Relaxed structures from a DFT study of interstitial H in amorphous In-Ga-Sn-Zn oxide (In:Ga:Sn:Zn = 2:1:1:2)

They can include metastable forms and reference structures, such as a clean host or a free molecule. Learned potentials proposed many of the starting structures, and made any amorphous part.

A periodic cell (Ga10HIn20O85Sn10Zn20, charge +1), relaxed in HSE06:
146
Lattice="12.1908 0 0 0 12.1908 0 0 0 12.1908" pbc="T T T"
O 6.961 10.18 0.005
O 11.925 0.52 0.353
O 8.379 7.525 0.427
Sn 3.785 1.417 0.483
O 5.545 0.463 0.645
O 2.154 2.537 0.596
O 8.345 2.124 0.676
Zn 3.404 7.169 0.716
O 3.414 5.266 1.114
O 5.378 7.302 1.054
O 9.798 11.238 1.068
In 0.181 2.501 1.198
Zn 5.49 5.268 1.208
O 11.18 6.164 1.228
In 8.641 9.555 1.282
In 12.051 8.216 1.453
Zn 5.777 10.937 1.501
O 2.066 8.215 1.599
Sn 2.444 10.251 1.73
O 2.924 0.045 1.812
O 8.286 4.468 1.822
O 0.411 10.245 1.903
In 8.867 6.525 2.124
O 4.417 9.768 2.282
In 11.32 11.878 2.313
O 10.132 8.547 2.443
O 10.809 3.451 2.545
Sn 8.725 2.615 2.635
O 1.275 4.323 2.682
O 7.348 10.501 2.707
O 3.77 2.569 2.819
O 0.405 1.357 2.997
Sn 11.756 5.26 3.023
In 5.43 7.872 2.995
Sn 3.238 4.696 3.084
O 5.309 4.913 3.093
O 9.808 1.045 3.237
Zn 2.254 1.233 3.243
O 6.936 1.609 3.217
O 0.241 7.158 3.477
O 7.457 7.469 3.509
O 3.565 6.859 3.621
Zn 1.985 7.956 3.626
Ga 7.244 11.998 3.7
O 10.022 6.113 3.811
O 2.27 9.979 3.906
Sn 4.929 1.618 4.145
O 5.375 11.896 4.071
In 11.267 2.222 4.375
Zn 6.6 4.3 4.363
Zn 4.27 10.268 4.383
O 11.518 11.353 4.389
In 10.627 8.134 4.472
O 8.534 3.362 4.581
H 7.537 6.455 4.593
O 3.101 1.072 5.022
O 11.638 4.348 4.988
O 5.319 8.511 4.984
Ga 0.852 10.493 4.994
O 2.815 4.849 5.08
Zn 7.309 8.587 5.24
O 7.606 5.706 5.296
O 8.008 12.12 5.342
O 5.638 2.937 5.375
O 0.02 8.971 5.549
In 9.674 5.032 5.568
O 9.202 9.414 5.55
In 9.911 11.504 5.639
In 4.001 6.721 5.698
O 10.109 1.587 6.055
In 7.877 1.905 6.117
O 0.462 2.098 6.055
In 1.238 4.134 6.21
O 3.957 10.555 6.285
O 10.543 7.042 6.483
O 2.479 7.982 6.485
O 1.258 11.361 6.568
Sn 2.083 1.05 6.794
O 5.081 5.413 6.761
Zn 4.545 3.565 6.936
O 6.042 0.862 6.992
In 0.461 7.61 7.046
O 7.378 7.844 7.136
O 2.683 2.972 7.289
Ga 4.889 11.758 7.291
In 7.037 5.677 7.369
Ga 11.308 1.556 7.499
In 9.343 8.55 7.545
O 7.223 3.328 7.559
O 9.237 4.95 7.609
O 0.538 5.572 7.579
Sn 3.398 9.307 7.729
O 10.58 11.792 7.717
O 3.479 0.488 8.134
O 4.596 7.788 8.249
O 8.346 1.272 8.302
O 0.701 1.019 8.437
Zn 10.709 5.829 8.412
O 11.599 8.921 8.433
Zn 6.332 8.846 8.494
In 0.305 11.021 8.476
Ga 6.433 1.726 8.622
O 8.355 10.165 8.6
O 4.975 10.405 8.652
O 10.841 2.819 8.767
Ga 9.015 11.869 8.822
O 4.932 2.93 8.899
In 8.839 3.392 9.036
O 2.107 9.95 9.094
Zn 3.052 2.317 9.325
O 6.836 5.434 9.38
O 9.47 7.393 9.361
Zn 1.29 5.524 9.472
O 2.055 7.305 9.469
Ga 3.869 6.982 9.732
O 6.089 0.417 9.919
O 1.811 3.739 10.041
Zn 4.297 11.835 9.957
Zn 0.084 2.827 10.062
O 11.651 6.176 10.108
Sn 11.113 8.2 10.271
O 6.815 8.257 10.271
Sn 5.645 4.112 10.382
O 4.077 5.354 10.436
O 12.014 11.178 10.445
O 7.331 2.805 10.469
Zn 8.103 9.774 10.565
O 9.039 12.075 10.677
In 7.967 6.57 10.76
Ga 2.07 8.956 10.766
O 3.014 0.755 10.875
O 9.202 4.764 10.96
O 3.808 8.19 11.187
O 9.954 9.496 11.25
O 0.42 8.39 11.545
Zn 1.293 12.009 11.489
In 7.257 0.805 11.59
Ga 10.592 11.46 11.602
O 11.634 3.403 11.746
Zn 11.018 5.177 11.736
O 4.629 3.043 11.798
Zn 2.84 4.103 11.778
O 6.653 4.99 11.944
Zn 5.748 8.61 11.85
O 2.428 10.422 11.904
Ga 8.128 3.836 12.18

A periodic cell (Ga10HIn20O85Sn10Zn20, charge +1), relaxed in r2SCAN:
146
Lattice="12.1908 0 0 0 12.1908 0 0 0 12.1908" pbc="T T T"
O 7.073 10.299 0.01
O 11.964 0.569 0.331
O 8.23 7.601 0.408
O 2.143 2.529 0.53
Zn 3.29 7.169 0.549
Sn 3.831 1.475 0.556
O 5.566 0.466 0.691
O 8.369 2.1 0.679
O 5.244 7.293 0.93
O 3.332 5.281 1.049
Zn 5.399 5.212 1.127
O 9.824 11.313 1.055
In 0.199 2.566 1.21
O 11.137 6.206 1.166
In 12.062 8.243 1.412
In 8.684 9.614 1.353
Zn 5.802 10.947 1.543
O 2.074 8.254 1.592
O 8.221 4.468 1.796
O 0.417 10.287 1.841
Sn 2.463 10.283 1.76
O 2.94 0.074 1.868
In 8.727 6.536 2.104
O 4.449 9.78 2.328
In 11.354 11.922 2.313
O 10.171 8.595 2.446
O 10.739 3.455 2.504
Sn 8.708 2.63 2.639
O 1.19 4.297 2.601
O 7.397 10.599 2.721
O 3.759 2.569 2.753
In 5.289 7.792 2.913
O 0.399 1.413 3.003
Sn 3.166 4.712 3.018
O 5.271 4.965 3.039
Sn 11.682 5.283 2.969
O 6.922 1.644 3.215
O 9.797 1.032 3.325
Zn 2.232 1.219 3.288
O 7.372 7.684 3.255
O 0.234 7.157 3.437
O 3.435 6.782 3.556
O 9.951 6.133 3.746
Zn 1.957 7.985 3.653
Ga 7.24 12.052 3.741
O 2.28 9.983 3.911
Sn 4.929 1.663 4.131
O 5.373 11.924 4.091
Zn 6.598 4.439 4.326
In 11.252 2.314 4.368
Zn 4.321 10.237 4.37
O 11.612 11.379 4.381
In 10.7 8.107 4.451
O 8.493 3.424 4.563
O 11.596 4.389 4.939
O 3.105 1.12 5.027
O 2.786 4.76 5.032
O 5.187 8.284 4.969
Ga 0.88 10.457 5.039
Zn 7.066 7.675 5.197
H 8.489 9.749 5.152
O 5.661 3 5.357
O 7.528 5.756 5.392
O 8.001 12.154 5.396
O 9.381 9.626 5.514
In 9.592 5.126 5.568
O 0.042 8.94 5.608
In 9.999 11.788 5.558
In 3.924 6.628 5.673
O 0.445 2.062 6.049
O 10.081 1.736 6.087
In 7.798 1.99 6.115
In 1.199 4.103 6.174
O 4.046 10.56 6.244
O 2.486 8.049 6.327
O 10.433 7.093 6.39
O 1.321 11.333 6.598
Sn 2.099 1.047 6.813
O 4.954 5.376 6.872
O 6.012 0.927 7.023
Zn 4.537 3.505 6.96
O 7.369 7.856 7.143
In 0.569 7.575 7.162
O 2.667 2.971 7.302
Ga 4.921 11.762 7.306
In 6.975 5.574 7.39
Ga 11.326 1.604 7.52
O 0.335 5.467 7.495
In 9.333 8.544 7.538
O 7.167 3.34 7.63
O 9.226 4.918 7.638
Sn 3.41 9.305 7.661
O 10.629 11.878 7.685
O 3.484 0.456 8.155
O 4.586 7.785 8.216
O 8.348 1.293 8.306
Zn 10.697 5.752 8.439
O 11.558 8.936 8.415
O 0.722 1.036 8.475
Zn 6.295 8.817 8.505
In 0.301 11.021 8.475
O 8.428 10.184 8.577
Ga 6.441 1.717 8.697
O 4.969 10.402 8.661
O 10.858 2.825 8.813
Ga 9.055 11.895 8.782
O 1.937 7.08 8.929
O 4.905 2.883 8.952
O 2.077 9.889 9.05
In 8.851 3.369 9.071
Zn 3.043 2.249 9.35
Zn 1.241 5.347 9.336
O 6.752 5.497 9.395
O 9.486 7.365 9.353
Ga 3.678 6.914 9.567
O 6.151 0.354 9.951
O 1.786 3.654 10.027
Zn 4.348 11.805 10.006
Zn 0.084 2.719 10.111
O 11.678 6.142 10.101
Sn 11.142 8.168 10.255
O 6.884 8.335 10.268
Sn 5.605 4.138 10.386
O 3.981 5.334 10.389
O 7.306 2.8 10.491
Zn 8.2 9.821 10.545
O 12.135 11.147 10.487
O 9.129 12.056 10.646
In 7.982 6.566 10.716
Ga 2.042 9.175 10.812
O 3.102 0.795 10.89
O 9.187 4.752 10.949
O 3.502 8.07 11.019
O 10.025 9.474 11.293
O 0.49 8.372 11.495
Zn 1.36 12.147 11.507
In 7.319 0.686 11.649
Ga 10.675 11.457 11.603
O 11.6 3.397 11.74
Zn 2.799 4.111 11.723
Zn 11.008 5.172 11.711
O 4.67 3.136 11.914
O 6.652 5.04 11.925
O 2.524 10.552 11.932
Zn 6.154 8.509 12.029
Ga 8.085 3.81 12.159

A periodic cell (Ga10HIn20O85Sn10Zn20, charge +1), relaxed in HSE06:
146
Lattice="12.1908 0 0 0 12.1908 0 0 0 12.1908" pbc="T T T"
O 7.075 10.214 0.053
O 11.948 0.57 0.342
O 8.257 7.562 0.408
Sn 3.824 1.445 0.517
O 5.569 0.462 0.646
O 2.151 2.505 0.55
Zn 3.281 7.155 0.572
O 8.356 2.127 0.688
O 5.235 7.278 0.962
Zn 5.395 5.219 1.146
O 3.328 5.262 1.061
O 9.853 11.265 1.066
In 0.203 2.557 1.219
O 11.181 6.216 1.173
In 12.056 8.249 1.418
In 8.677 9.609 1.393
Zn 5.817 10.946 1.518
O 2.065 8.263 1.591
O 8.229 4.476 1.812
Sn 2.458 10.282 1.761
O 2.953 0.068 1.852
O 0.422 10.285 1.852
In 8.713 6.537 2.128
O 4.441 9.794 2.326
In 11.357 11.92 2.315
O 10.747 3.466 2.505
O 10.167 8.585 2.463
Sn 8.708 2.639 2.645
O 1.196 4.303 2.624
O 7.395 10.625 2.725
O 3.755 2.579 2.782
In 5.275 7.821 2.921
O 0.395 1.409 3.007
Sn 3.168 4.707 3.027
Sn 11.686 5.283 2.964
O 5.256 4.944 3.054
O 6.92 1.658 3.223
O 9.809 1.06 3.301
Zn 2.24 1.234 3.261
O 7.353 7.684 3.251
O 0.227 7.151 3.437
O 3.436 6.782 3.551
Zn 1.951 7.98 3.636
O 9.957 6.131 3.742
Ga 7.232 12.07 3.747
O 2.271 9.985 3.906
Sn 4.919 1.673 4.141
O 5.373 11.948 4.11
Zn 6.581 4.428 4.348
In 11.251 2.32 4.361
Zn 4.301 10.264 4.369
O 11.594 11.358 4.378
In 10.712 8.093 4.461
O 8.501 3.413 4.57
O 11.584 4.39 4.934
O 3.098 1.116 5.022
O 2.772 4.784 5.034
O 5.18 8.276 4.967
Ga 0.871 10.449 5.037
Zn 7.05 7.66 5.201
H 8.511 9.763 5.153
O 5.645 2.991 5.367
O 7.53 5.745 5.399
O 8.032 12.165 5.378
O 9.39 9.625 5.528
In 9.586 5.126 5.558
O 0.066 8.911 5.6
In 10.014 11.777 5.58
In 3.917 6.634 5.659
O 0.444 2.085 6.042
O 10.1 1.716 6.08
In 7.826 1.977 6.112
In 1.187 4.115 6.158
O 4.035 10.547 6.253
O 10.401 7.099 6.39
O 2.511 8.046 6.361
O 1.299 11.347 6.584
Sn 2.087 1.056 6.792
O 4.968 5.399 6.847
O 6.036 0.899 7.005
Zn 4.513 3.536 6.951
O 7.362 7.846 7.149
In 0.603 7.591 7.179
O 2.65 2.979 7.284
Ga 4.91 11.766 7.285
In 6.978 5.563 7.391
Ga 11.329 1.6 7.521
O 0.343 5.494 7.471
In 9.311 8.544 7.536
O 7.185 3.324 7.613
O 9.237 4.9 7.626
Sn 3.426 9.303 7.68
O 10.625 11.873 7.698
O 3.484 0.476 8.121
O 8.352 1.288 8.311
O 4.585 7.798 8.261
O 0.729 1.028 8.441
Zn 10.69 5.799 8.398
O 11.582 8.934 8.412
Zn 6.299 8.81 8.522
In 0.311 11.029 8.471
O 8.432 10.179 8.589
O 4.971 10.415 8.648
Ga 6.438 1.723 8.655
O 10.845 2.795 8.827
Ga 9.052 11.891 8.799
O 4.916 2.899 8.936
O 1.942 7.075 8.936
O 2.084 9.883 9.05
In 8.85 3.369 9.06
Zn 3.041 2.265 9.323
Zn 1.221 5.352 9.328
O 9.497 7.372 9.339
O 6.794 5.454 9.394
Ga 3.67 6.911 9.589
O 6.146 0.387 9.935
O 1.78 3.659 10.025
Zn 4.352 11.826 9.979
Zn 0.065 2.752 10.126
O 11.666 6.159 10.09
Sn 11.147 8.178 10.238
O 6.9 8.3 10.274
Sn 5.612 4.13 10.385
O 4.003 5.327 10.383
O 7.322 2.811 10.492
O 12.111 11.181 10.468
Zn 8.194 9.81 10.568
In 8.009 6.553 10.701
O 9.097 12.054 10.666
Ga 2.035 9.168 10.819
O 3.086 0.783 10.876
O 9.194 4.756 10.963
O 3.473 8.051 11.04
O 10.032 9.474 11.262
O 0.469 8.392 11.492
Zn 1.339 12.131 11.516
In 7.305 0.782 11.609
Ga 10.656 11.445 11.601
Zn 2.807 4.088 11.73
Zn 11.018 5.193 11.716
O 11.63 3.424 11.769
O 4.657 3.099 11.874
O 6.637 5.02 11.931
O 2.501 10.544 11.941
Zn 6.202 8.439 12.054
Ga 8.091 3.837 12.175

A periodic cell (Ga10HIn20O85Sn10Zn20, charge +1), relaxed in r2SCAN:
146
Lattice="12.1908 0 0 0 12.1908 0 0 0 12.1908" pbc="T T T"
O 6.954 10.156 0.033
O 8.542 7.528 0.309
O 11.908 0.504 0.362
Sn 3.779 1.44 0.479
O 5.557 0.513 0.639
O 2.137 2.561 0.55
O 8.365 2.141 0.673
Zn 3.392 7.193 0.67
O 5.343 7.32 1.01
O 3.34 5.296 1.096
O 9.757 11.196 1.054
In 0.167 2.488 1.198
Zn 5.491 5.321 1.224
O 11.188 6.12 1.222
In 8.599 9.49 1.378
In 12.106 8.184 1.455
Zn 5.798 11.009 1.489
O 2.12 8.202 1.671
Sn 2.439 10.261 1.707
O 2.885 0.063 1.77
O 8.228 4.503 1.804
O 0.409 10.238 1.885
In 8.931 6.504 2.038
O 4.428 9.849 2.221
In 11.269 11.845 2.309
O 10.228 8.563 2.424
O 10.75 3.427 2.548
Sn 8.714 2.681 2.634
O 1.188 4.171 2.601
O 7.378 10.654 2.697
O 3.737 2.505 2.752
Sn 3.16 4.489 2.949
In 5.494 8.032 2.926
O 0.372 1.322 3.002
Sn 11.75 5.235 3.042
O 5.18 4.964 3.09
O 7.567 7.728 3.11
O 6.913 1.744 3.195
O 9.696 1.015 3.252
Zn 2.215 1.106 3.273
O 0.34 7.099 3.475
Zn 2.044 8 3.726
Ga 7.324 12.166 3.657
O 10.03 6.141 3.79
O 2.285 10.109 3.88
O 3.835 7.375 4.013
O 5.4 12.002 3.985
H 6.619 9.836 4.129
Sn 4.947 1.699 4.154
Zn 4.253 10.444 4.303
In 11.219 2.192 4.377
Zn 6.584 4.53 4.368
In 10.692 8.143 4.449
O 11.487 11.371 4.402
O 8.491 3.451 4.589
O 6.002 9.265 4.644
O 2.655 4.913 4.894
O 3.108 1.076 5.007
O 11.599 4.332 4.982
Ga 0.843 10.531 4.976
Zn 7.521 7.965 5.139
O 5.604 3.093 5.333
O 7.55 5.89 5.345
O 7.951 12.172 5.366
O 0.122 8.938 5.487
O 9.292 9.381 5.546
In 9.592 5.108 5.56
In 9.847 11.481 5.643
In 3.796 6.474 5.838
O 0.436 2.057 6.042
O 10.07 1.604 6.063
In 7.868 1.973 6.119
In 1.182 4.099 6.194
O 4 10.501 6.23
O 10.557 7.025 6.485
O 2.445 7.951 6.519
O 1.272 11.346 6.572
Sn 2.077 1.045 6.791
O 5.949 0.952 6.95
Zn 4.609 3.439 7.014
O 4.96 5.336 6.962
In 0.439 7.605 7.071
O 2.685 2.978 7.235
O 7.37 7.831 7.16
Ga 4.897 11.745 7.241
In 7.002 5.655 7.367
Ga 11.285 1.54 7.501
In 9.334 8.568 7.54
O 7.155 3.336 7.591
O 9.233 4.918 7.625
O 0.552 5.544 7.576
Sn 3.39 9.306 7.71
O 10.567 11.802 7.721
O 3.474 0.456 8.117
O 4.611 7.79 8.212
O 8.31 1.271 8.293
O 0.703 1.033 8.45
Zn 10.702 5.801 8.407
O 11.591 8.932 8.43
Zn 6.352 8.897 8.457
In 0.296 11.019 8.479
Ga 6.414 1.7 8.642
O 8.317 10.176 8.602
O 4.976 10.414 8.626
O 10.828 2.795 8.776
Ga 8.995 11.871 8.826
O 4.886 2.87 8.956
In 8.83 3.387 9.058
O 2.111 9.967 9.087
Zn 3.008 2.264 9.345
O 9.471 7.374 9.334
O 6.788 5.441 9.383
O 2.039 7.3 9.425
Zn 1.298 5.505 9.46
Ga 3.866 6.977 9.685
O 6.098 0.369 9.918
Zn 4.289 11.816 9.94
O 1.794 3.714 10.008
Zn 0.075 2.785 10.056
O 11.657 6.149 10.096
O 6.791 8.285 10.248
Sn 11.103 8.177 10.276
Sn 5.611 4.119 10.392
O 4.025 5.359 10.439
O 7.298 2.8 10.483
O 12.037 11.188 10.455
Zn 8.098 9.766 10.592
In 7.95 6.582 10.721
Ga 2.06 8.962 10.735
O 9.052 12.106 10.674
O 3.015 0.755 10.856
O 9.189 4.747 10.937
O 3.796 8.194 11.145
O 9.97 9.542 11.171
O 0.441 8.357 11.544
Zn 1.291 12.025 11.493
In 7.28 0.801 11.595
Ga 10.587 11.43 11.598
O 11.611 3.377 11.729
Zn 2.802 4.125 11.729
Zn 11.007 5.155 11.716
O 4.614 3.097 11.848
Zn 5.706 8.646 11.809
O 6.63 5.023 11.945
O 2.428 10.423 11.876
Ga 8.097 3.841 12.162

A periodic cell (Ga10HIn20O85Sn10Zn20, charge +1), relaxed in HSE06:
146
Lattice="12.1908 0 0 0 12.1908 0 0 0 12.1908" pbc="T T T"
O 6.963 10.106 0.058
O 8.54 7.518 0.32
O 11.903 0.51 0.37
Sn 3.778 1.418 0.446
O 5.556 0.505 0.603
O 2.155 2.548 0.575
O 8.34 2.155 0.683
Zn 3.383 7.185 0.695
O 5.331 7.307 1.043
O 3.331 5.282 1.106
O 9.785 11.163 1.058
In 0.179 2.486 1.206
Zn 5.479 5.318 1.234
O 11.184 6.131 1.232
In 8.599 9.491 1.396
In 12.097 8.192 1.457
Zn 5.808 11.005 1.471
O 2.897 0.058 1.749
O 2.109 8.212 1.675
Sn 2.438 10.261 1.705
O 8.242 4.505 1.816
O 0.414 10.239 1.886
In 8.925 6.51 2.051
O 4.424 9.854 2.215
In 11.277 11.849 2.304
O 10.221 8.559 2.434
Sn 8.713 2.681 2.639
O 10.753 3.437 2.551
O 1.182 4.178 2.607
O 7.377 10.667 2.7
O 3.74 2.506 2.784
Sn 3.15 4.468 2.946
In 5.483 8.046 2.934
O 0.375 1.323 3.005
Sn 11.742 5.237 3.034
O 5.151 4.965 3.103
O 7.547 7.711 3.118
O 9.72 1.04 3.235
O 6.913 1.745 3.213
Zn 2.226 1.105 3.251
O 0.332 7.088 3.453
Zn 2.027 8.015 3.72
Ga 7.303 12.167 3.67
O 10.029 6.149 3.798
O 2.282 10.135 3.868
O 3.831 7.428 4.043
O 5.394 12.012 4.008
H 6.625 9.839 4.111
Sn 4.937 1.698 4.176
Zn 4.247 10.441 4.31
In 11.223 2.204 4.367
Zn 6.558 4.527 4.387
In 10.7 8.141 4.448
O 11.476 11.346 4.389
O 8.5 3.438 4.594
O 6.014 9.276 4.634
O 2.64 4.925 4.881
O 3.101 1.068 5.009
O 11.592 4.34 4.974
Ga 0.84 10.534 4.967
Zn 7.505 7.951 5.141
O 5.577 3.093 5.338
O 7.552 5.873 5.358
O 0.171 8.904 5.437
O 7.986 12.181 5.352
In 9.585 5.101 5.55
O 9.332 9.384 5.563
In 9.864 11.478 5.649
In 3.772 6.472 5.824
O 0.435 2.08 6.033
O 10.091 1.594 6.056
In 7.902 1.961 6.119
In 1.172 4.11 6.181
O 3.987 10.473 6.244
O 10.56 7.036 6.496
O 2.452 7.926 6.581
O 1.247 11.361 6.558
Sn 2.062 1.055 6.775
O 5.96 0.923 6.929
O 4.972 5.365 6.928
Zn 4.589 3.472 7.013
In 0.433 7.614 7.055
O 2.669 2.986 7.219
O 7.372 7.826 7.159
Ga 4.878 11.742 7.224
In 7.004 5.656 7.371
Ga 11.284 1.538 7.503
In 9.322 8.57 7.539
O 7.172 3.318 7.574
O 9.241 4.906 7.611
O 0.563 5.56 7.556
Sn 3.4 9.295 7.734
O 10.562 11.796 7.723
O 3.466 0.471 8.088
O 8.312 1.261 8.289
O 4.615 7.802 8.262
O 0.703 1.027 8.419
Zn 10.69 5.832 8.386
O 11.613 8.932 8.425
Zn 6.356 8.893 8.473
In 0.304 11.026 8.476
Ga 6.411 1.698 8.6
O 8.32 10.169 8.61
O 4.973 10.425 8.617
O 10.811 2.772 8.79
Ga 8.993 11.864 8.833
O 4.899 2.884 8.94
In 8.823 3.388 9.047
O 2.108 9.954 9.086
Zn 3.008 2.283 9.322
O 9.478 7.387 9.328
O 6.824 5.415 9.382
Zn 1.285 5.515 9.447
O 2.053 7.295 9.48
Ga 3.872 6.978 9.722
O 6.096 0.4 9.904
Zn 4.295 11.838 9.916
O 1.788 3.719 10.007
Zn 0.055 2.814 10.07
O 11.646 6.162 10.087
Sn 11.113 8.184 10.259
O 6.804 8.26 10.255
Sn 5.626 4.11 10.39
O 4.053 5.348 10.433
O 12.019 11.221 10.437
O 7.314 2.813 10.48
Zn 8.104 9.749 10.607
In 7.971 6.575 10.722
Ga 2.059 8.947 10.744
O 9.031 12.097 10.683
O 3.007 0.75 10.845
O 9.191 4.752 10.949
O 9.983 9.537 11.149
O 3.799 8.19 11.176
O 0.423 8.364 11.546
Zn 1.279 12.008 11.5
In 7.272 0.848 11.569
Ga 10.578 11.425 11.594
Zn 2.813 4.106 11.729
Zn 11.008 5.169 11.722
O 4.612 3.069 11.816
O 11.638 3.4 11.756
Zn 5.723 8.604 11.826
O 2.409 10.41 11.884
O 6.622 5.007 11.951
Ga 8.1 3.856 12.175

A periodic cell (Ga10HIn20O85Sn10Zn20, charge -1), relaxed in r2SCAN:
146
Lattice="12.1908 0 0 0 12.1908 0 0 0 12.1908" pbc="T T T"
O 6.9 10.115 0.007
O 11.903 0.524 0.386
O 8.5 7.513 0.353
Sn 3.767 1.473 0.483
Zn 3.14 6.956 0.483
O 5.535 0.504 0.64
O 2.11 2.559 0.576
O 8.351 2.118 0.705
O 5.177 7.261 0.905
O 9.78 11.185 1.092
In 0.157 2.509 1.226
O 3.495 5.146 1.202
Zn 5.477 5.259 1.212
O 11.181 6.157 1.239
In 12.069 8.217 1.436
In 8.569 9.495 1.387
Zn 5.769 10.967 1.474
O 2.079 8.197 1.573
Sn 2.463 10.244 1.72
O 2.923 0.062 1.809
O 8.272 4.474 1.824
O 0.428 10.255 1.897
In 8.874 6.518 2.107
O 4.44 9.781 2.285
In 11.307 11.862 2.335
O 10.188 8.572 2.452
O 10.794 3.456 2.567
O 7.339 10.649 2.641
Sn 8.723 2.634 2.664
O 1.269 4.302 2.717
O 3.798 2.578 2.813
In 5.332 7.775 2.866
O 0.417 1.359 3.022
Sn 3.25 4.695 3.144
O 5.368 5.051 3.147
Sn 11.761 5.269 3.054
O 7.452 7.751 3.12
O 9.807 1.044 3.275
Zn 2.27 1.227 3.257
O 6.943 1.646 3.266
O 0.255 7.167 3.485
O 3.471 6.804 3.623
Zn 1.978 7.979 3.65
Ga 7.245 12.027 3.748
O 10.022 6.14 3.809
O 2.304 9.979 3.897
O 5.376 11.922 4.106
Sn 4.958 1.664 4.187
Zn 4.355 10.215 4.336
In 11.28 2.241 4.404
Zn 6.669 4.482 4.417
O 11.571 11.36 4.413
In 10.693 8.153 4.501
O 8.54 3.425 4.6
O 5.303 8.333 4.907
O 3.109 1.107 5.031
O 11.638 4.365 5.023
Ga 0.893 10.469 5.011
Zn 7.266 7.868 5.119
O 2.851 4.783 5.15
O 5.648 3.055 5.364
O 7.636 5.855 5.378
O 8.013 12.14 5.386
In 9.653 5.118 5.602
O 0.108 8.938 5.602
O 9.356 9.44 5.576
In 9.926 11.496 5.647
In 4.029 6.712 5.703
O 10.111 1.598 6.075
In 7.899 1.948 6.116
O 0.463 2.087 6.081
O 4.052 10.54 6.217
In 1.228 4.135 6.287
O 2.505 8.023 6.403
O 10.59 7.02 6.514
O 1.328 11.322 6.586
Sn 2.1 1.04 6.815
O 6.017 0.927 6.938
Zn 4.52 3.575 6.93
O 5.044 5.419 6.87
O 7.38 7.845 7.139
In 0.56 7.593 7.173
O 2.694 2.95 7.324
Ga 4.94 11.756 7.25
In 7.051 5.639 7.381
Ga 11.305 1.538 7.527
In 9.341 8.566 7.512
O 7.228 3.331 7.582
O 9.291 4.913 7.663
O 0.539 5.529 7.683
Sn 3.393 9.349 7.677
O 10.572 11.802 7.747
O 3.519 0.452 8.12
O 4.608 7.822 8.153
O 8.325 1.264 8.311
O 0.714 0.99 8.442
Zn 10.772 5.806 8.402
Zn 6.347 8.876 8.449
O 11.592 8.953 8.446
In 0.292 11.016 8.487
Ga 6.423 1.729 8.61
O 8.317 10.17 8.626
O 4.995 10.418 8.629
O 10.828 2.756 8.824
Ga 8.994 11.864 8.847
O 4.931 2.916 8.892
In 8.841 3.399 9.087
O 2.138 10.037 9.084
O 1.984 7.38 9.22
O 9.441 7.408 9.338
Zn 3.062 2.33 9.365
O 6.899 5.379 9.39
Ga 3.804 6.999 9.583
Zn 1.308 5.587 9.742
O 6.08 0.404 9.902
Zn 4.272 11.838 9.93
O 1.787 3.678 10.003
Zn 0.083 2.816 10.082
O 11.613 6.2 10.142
O 6.758 8.241 10.243
O 4.079 5.389 10.293
Sn 11.067 8.213 10.273
Sn 5.616 4.128 10.377
O 7.313 2.793 10.513
O 12.018 11.214 10.473
Zn 8.052 9.739 10.592
In 7.964 6.574 10.745
Ga 2.048 9.034 10.729
O 9.042 12.117 10.699
O 3.006 0.77 10.864
O 9.209 4.745 10.976
O 3.719 8.19 11.052
O 9.925 9.549 11.204
O 0.416 8.452 11.507
Zn 1.284 12.06 11.505
In 7.253 0.809 11.59
H 1.855 5.9 11.624
Ga 10.572 11.438 11.625
O 4.549 3.096 11.757
O 11.592 3.39 11.758
Zn 2.665 4.224 11.802
Zn 11.019 5.18 11.758
Zn 5.627 8.591 11.785
O 2.446 10.468 11.892
O 6.642 4.995 11.954
Ga 8.115 3.828 12.187
